## zincblende zinc telluride, -1.5% equibiaxial strain in (001)
PBE results
energy relative to the unstrained cell: 2.747 meV/atom
mean in-plane stress, positive in tension: -0.949 GPa

## AlB$_{2}$N$_{2}$P (P3m1, No. 156), -0.75% equibiaxial strain in (0001)
r2SCAN results
energy relative to the unstrained cell: 1.834 meV/atom
mean in-plane stress, positive in tension: -3.800 GPa

## zinc-blende ZnSe (F-43m), -0.8% uniaxial strain along [001]
PBEsol results
energy relative to the unstrained cell: 0.278 meV/atom
uniaxial stress, positive in tension: -0.389 GPa

## AlB2-type TiB2 (P6/mmm), +1% biaxial strain in the (0001) plane
r2SCAN results
energy relative to the unstrained cell: 3.671 meV/atom
mean in-plane stress, positive in tension: 6.708 GPa

## hexagonal diamond Si (P63/mmc), -3% biaxial strain in the (10-10) plane
WC results
energy relative to the unstrained cell: 24.63 meV/atom
mean in-plane stress, positive in tension: -6.627 GPa

## Al$_{3}$BN$_{2}$P$_{2}$ (P$\bar{4}$m2, No. 115), under uniaxial strain of +2.4% in the [001] direction
MACE-MPA-0+D3(BJ) (machine-learned potential) results
energy relative to the unstrained cell: 2.919 meV/atom
uniaxial stress, positive in tension: 3.201 GPa

## MgZnO2 (P4/mmm), +3% shear strain between [001] and [100]
rigid-ion Morse (force field) results
energy relative to the unstrained cell: 2.973 meV/atom
shear stress: 3.419 GPa

## MgGeN2 (R3m), +1.5% biaxial strain in the (0001) plane
PET-MAD-S 1.6 (machine-learned potential) results
energy relative to the unstrained cell: 5.783 meV/atom
mean in-plane stress, positive in tension: 4.939 GPa